Simulation summary

According to rev-vdW-DF2, the band of the bend of OH bonded to Si (one mode per cell) at the reacting site after the step O-HfCl(OH)2* + H2O → O-Hf(OH)3* + HCl (earlier: HfCl4 binds at O-H and loses Cl as HCl, then H2O replaces the grafted group's Cl with OH, releasing HCl (twice)) on SiO2(101) (α-cristobalite, 4.9 single silanols/nm²) (A_cell = 1.6 nm²) (remark: not checked against measurements; the product may have lower forms) has an IR intensity per cell from the dynamic dipole normal to the surface of 24 km/mol.
According to r2SCAN+rVV10, the band of the bend of SiH bonded to three Si (4 modes per cell) at the reacting site after the step B2H6(g) → BH3* + BH3(g) (at two neighbouring top atoms (bare Si and bare Si)) on (111)-oriented silicon with hydrogen surface termination outside the reaction site (A_cell = 1.2 nm²) (remark: not checked against measurements; the product may have lower forms) has an IR intensity per cell from the dynamic dipole normal to the surface of 0.1 km/mol.
According to DFT (PBEsol), the band of the O-H stretch of weakly hydrogen-bonded OH bonded to Ga (one mode per cell) at the reacting site after the step O-H* + AlMe3 → O-AlMe2* + CH4 on amorphous InGaZnO4 surface model (OH coverage = 6.9 nm⁻²) (A_cell = 1.2 nm²) (remark: not checked against measurements; one small patch, and a learned potential made the glass; the product may have lower forms) has an IR intensity per cell from the dynamic dipole normal to the surface of 27 km/mol.
According to r2SCAN+rVV10, the band of the rock of NH2 bonded to Si (mixed with the motion of the slab's own bonds; the higher in wavenumber of 2 such; one mode per cell) at the reacting site before the step N-H* + HfCl4 → N-HfCl3* + HCl on amorphous Si3N4 surface carrying 4.3 × 10¹⁴ NH2/cm² and 4.3 × 10¹⁴ NH/cm² (A_cell = 1.2 nm²) (remark: not checked against measurements; one small patch, and a learned potential made the glass) has an IR intensity per cell from the dynamic dipole normal to the surface of 16 km/mol.